Calculated properties

At the r2SCAN+rVV10 with HSE06 band edges level, MoTe2 on In2Se3-oct (remark: unreliable, as it has next to no gap; this method failed a lab check: barrier for holes) shows a hole barrier from the bottom layer into the top layer of -1.29 eV.

According to r2SCAN+rVV10 with HSE06 band edges, W0.25Mo0.75S2/InSe bilayer (remark: this method failed a lab check: barrier for holes) has a hole barrier from the bottom layer into the top layer of -0.279 eV.

According to r2SCAN+rVV10 with HSE06 band edges, MoSe2/PtO2 bilayer (remark: this method failed a lab check: barrier for holes) has a hole barrier from the bottom layer into the top layer of -2.44 eV.

At the r2SCAN+rVV10 with HSE06 band edges level, PtSeS/HfS2 bilayer (remark: this method failed a lab check: barrier for holes) shows a hole barrier from the bottom layer into the top layer of -0.154 eV.

According to r2SCAN+rVV10 with HSE06 band edges, HfSeS/WSeS bilayer (remark: this method failed a lab check: barrier for holes) has a hole barrier from the bottom layer into the top layer of 0.232 eV.

According to r2SCAN+rVV10 with HSE06 band edges, CaFI on PtSe2 (remark: this method failed a lab check: barrier for holes) has a hole barrier from the bottom layer into the top layer of 1.24 eV.

According to r2SCAN+rVV10 with HSE06 band edges, PtS2/W0.75Mo0.25Se2 bilayer (remark: this method failed a lab check: barrier for holes) has a hole barrier from the bottom layer into the top layer of 1.48 eV.

According to r2SCAN+rVV10 with HSE06 band edges, PtSe2/GeSe bilayer (remark: this method failed a lab check: barrier for holes) has a hole barrier from the bottom layer into the top layer of 0.699 eV.

At the r2SCAN+rVV10 with HSE06 band edges level, GeH/BiBrTe bilayer (remark: this method failed a lab check: barrier for holes) shows a hole barrier from the bottom layer into the top layer of -0.827 eV.

At the r2SCAN+rVV10 with HSE06 band edges level, MoO3 on SnS2 (remark: this method failed a lab check: barrier for holes) shows a hole barrier from the bottom layer into the top layer of 2.27 eV.

According to r2SCAN+rVV10 with HSE06 band edges, MgCl2 on phosphorene (remark: this method failed a lab check: barrier for holes) has a hole barrier from the bottom layer into the top layer of 3.84 eV.

According to r2SCAN+rVV10 with HSE06 band edges, SrFI/SnS bilayer (remark: this method failed a lab check: barrier for holes) has a hole barrier from the bottom layer into the top layer of 2.22 eV.

At the r2SCAN+rVV10 with HSE06 band edges level, HfNI on ZrNCl (remark: this method failed a lab check: barrier for holes) shows a hole barrier from the bottom layer into the top layer of -2.22 eV.

According to r2SCAN+rVV10 with HSE06 band edges, ZrS2 on MoS2 (remark: this method failed a lab check: barrier for holes) has a hole barrier from the bottom layer into the top layer of 0.732 eV.

According to r2SCAN+rVV10 with HSE06 band edges, Mo0.25W0.75S2 on WSe2 (remark: this method failed a lab check: barrier for holes) has a hole barrier from the bottom layer into the top layer of 0.728 eV.

According to r2SCAN+rVV10 with HSE06 band edges, GaGeTe/SnSe bilayer (remark: this method failed a lab check: barrier for holes) has a hole barrier from the bottom layer into the top layer of 0.675 eV.

According to r2SCAN+rVV10 with HSE06 band edges, InOBr/MoS2 bilayer (remark: this method failed a lab check: barrier for holes) has a hole barrier from the bottom layer into the top layer of 1.69 eV.

According to r2SCAN+rVV10 with HSE06 band edges, SnSe2 on SnS (remark: unreliable, as it has next to no gap; this method failed a lab check: barrier for holes) has a hole barrier from the bottom layer into the top layer of 0.817 eV.

According to r2SCAN+rVV10 with HSE06 band edges, CdCl2/arsenene bilayer (remark: this method failed a lab check: barrier for holes) has a hole barrier from the bottom layer into the top layer of 3.25 eV.

At the r2SCAN+rVV10 with HSE06 band edges level, ScOBr/SiH bilayer (remark: this method failed a lab check: barrier for holes) shows a hole barrier from the bottom layer into the top layer of 2.57 eV.

At the r2SCAN+rVV10 with HSE06 band edges level, WTeS/PtTeSe bilayer (remark: this method failed a lab check: barrier for holes) shows a hole barrier from the bottom layer into the top layer of 0.373 eV.

According to r2SCAN+rVV10 with HSE06 band edges, MgBr2/GaGeTe bilayer (remark: this method failed a lab check: barrier for holes) has a hole barrier from the bottom layer into the top layer of 2.78 eV.

At the r2SCAN+rVV10 with HSE06 band edges level, CdPSe3/BiOBr bilayer (remark: this method failed a lab check: barrier for holes) shows a hole barrier from the bottom layer into the top layer of -1.70 eV.

According to r2SCAN+rVV10 with HSE06 band edges, SnS/W0.25Mo0.75Se2 bilayer (remark: this method failed a lab check: barrier for holes) has a hole barrier from the bottom layer into the top layer of -0.365 eV.

According to r2SCAN+rVV10 with HSE06 band edges, ZrSe2/W0.5Mo0.5S2 bilayer (remark: this method failed a lab check: barrier for holes) has a hole barrier from the bottom layer into the top layer of -0.0796 eV.

At the r2SCAN+rVV10 with HSE06 band edges level, MoTeSe/HfNCl bilayer (remark: this method failed a lab check: barrier for holes) shows a hole barrier from the bottom layer into the top layer of -1.72 eV.

At the r2SCAN+rVV10 with HSE06 band edges level, W0.75Mo0.25Se2/ZrSSe bilayer (remark: this method failed a lab check: barrier for holes) shows a hole barrier from the bottom layer into the top layer of -0.923 eV.

According to r2SCAN+rVV10 with HSE06 band edges, PtS2 on WTe2 (remark: this method failed a lab check: barrier for holes) has a hole barrier from the bottom layer into the top layer of 2.02 eV.

At the r2SCAN+rVV10 with HSE06 band edges level, BN/PtSeS bilayer (remark: this method failed a lab check: barrier for holes) shows a hole barrier from the bottom layer into the top layer of 0.0144 eV.

At the r2SCAN+rVV10 with HSE06 band edges level, CdI2/W0.25Mo0.75Te2 bilayer (remark: this method failed a lab check: barrier for holes) shows a hole barrier from the bottom layer into the top layer of 1.68 eV.

At the r2SCAN+rVV10 with HSE06 band edges level, WSeS/ZrS2 bilayer (remark: this method failed a lab check: barrier for holes) shows a hole barrier from the bottom layer into the top layer of -1.07 eV.

According to r2SCAN+rVV10 with HSE06 band edges, MoTeSe/HfS2 bilayer (remark: this method failed a lab check: barrier for holes) has a hole barrier from the bottom layer into the top layer of -1.06 eV.